First-principles data

## BiScYLaO6 (Pm, monoclinic)
MACE-MPA-0 (machine-learned potential) results
lowest zone-center optical phonon frequency (negative if imaginary): -59.13 cm-1

## AlNb4C3 MAX phase, -1.5% uniaxial strain along [1-100]
PET-OMat-S (machine-learned potential) results
strain energy: 3.018 meV/atom
σ (uniaxial, tension positive): -4.905 GPa

## ordered Sn0.5Ge0.5HfO3, ultrathin sheet, +1.5% biaxial strain in its plane
PBE0@PBE results
remark: doubtful
electron affinity: 1.9 eV

## CoFe6Mn (P4/mmm, tetragonal), -1.5% biaxial strain in the (001) plane, other dimensions held
DFT-PBE results
density of electronic states g(E) within roughly 0.2 eV on either side of the Fermi level: 0.852 states/eV per atom
spin polarisation near the Fermi level: 26.56 %
max. atomic spin moment ms: 2.289 μ_B
avg. in-plane stress (+ = tension): -6.884 GPa

## ordered Mg0.5Zn0.5O (P3m1, trigonal)
PW91 results
energy per atom referenced to the C2 structure: -22.00 meV/atom

## bismuth oxytelluride (R3m, rhombohedral), at 2 GPa
rev-vdW-DF2 results
average volume per atom: 21 A^3/atom

## GaAuNI (R3m, rhombohedral)
r2SCAN+rVV10 results
average volume per atom: 21 A^3/atom

## normal spinel Zn2SnO4 (Fd-3m)
DFT (r2SCAN) results
G_VRH: 53.72 GPa
E_VRH: 146.1 GPa
C11: 211.9 GPa
C12: 155.4 GPa
C44: 82.51 GPa